DFT results

DFT (PBE) predicts that Ni2FeMnP2 in Pmn2_1 (uniaxial strain ∥ [100]: -2%) has a net spin moment of 0.54 Bohr magnetons per atom.
DFT-LDA gives CoNi in Imma a net spin moment of 1.11 Bohr magnetons per atom. When CoNi (Fm-3m) is measured, the saturation moment per atom is 1.2 μB (extrapolated to 0 K and infinite field, magnetic induction).
r2SCAN meta-GGA gives Al3Co2Sm in P6/mmm (biaxial ε∥ = +1%, (0001) plane) a net spin moment of 1.13 Bohr magnetons per atom.
DFT (PBEsol) predicts that CdCoO2 in R-3m (+3.6% biaxial strain in the (0001) plane, other dimensions held) has a net spin moment of 0.76 Bohr magnetons per atom.
revTPSS gives CoMnLi2As2 in P-4m2 (+2.4% biaxial (001) strain at constant perpendicular cell length) (remark: doubtful) a net spin moment of 0.30 Bohr magnetons per atom.
PBE+U predicts that CrFe2Si2O8 in P-1 has a net spin moment of 0.08 Bohr magnetons per atom.
RPBE gives rhombohedral FeBiO3 (remark: not the ground state) a net spin moment of 0.79 Bohr magnetons per atom. Experimentally, FeBiO3 (perovskite) has a saturation moment per atom of 0.01 μB (in a saturating field, 5 K, weak ferromagnetism of canted antiferromagnet, epitaxial film, SQUID magnetometry).
DFT (PBEsol) gives FeMnAs in P4/nmm a net spin moment of 0.00 Bohr magnetons per atom.
PBE+U predicts that Li2Ni2F7 in Ima2 has a net spin moment of 0.09 Bohr magnetons per atom.
DFT (PBE) gives ScMn5Sn2C2 in I4/mmm (+1.5% biaxial strain in the (110) plane) a net spin moment of 1.54 Bohr magnetons per atom.
r2SCAN meta-GGA gives Co7Mo3Nb2Ta in R3m a net spin moment of 0.91 Bohr magnetons per atom.
HSEsol gives Mn2Sb2Te5 in P-3m1 (+4.5% shear strain between [1-100] and [0001]) a net spin moment of 1.11 Bohr magnetons per atom.